DFT results

[r²SCAN + spin-orbit coupling] tetragonal Ra2ScO3F (space group I4mm, #107): spin-orbit-induced spin splitting in the valence band = 8 meV, energy separation of the spin-split conduction bands = 0.00 meV